First-principles data

PBEsol+D3 run on antiperovskite Sr3SnO finished: E_f = -1.62 eV atom⁻¹